Calculated properties

RPBE predicts that P_Rh at the Σ5 (310)[001] STGB of CsCl-type RhAl (A = 0.84 nm² per solute) (remark: not checked against measurements; the solute relaxes over 1 Å off that site) has an energy of the solute at its most stable segregation site minus that on a substitutional site in bulk RhAl of -2.21 eV.